Calculated properties

According to DFT (PBEsol), a tetragonal ordered Cd$_{0.2}$Zn$_{0.8}$Se(100) slab in I$\bar{4}$m2 (d$_{slab}$ = 4.1 Å) has an electron affinity of 3.43 eV.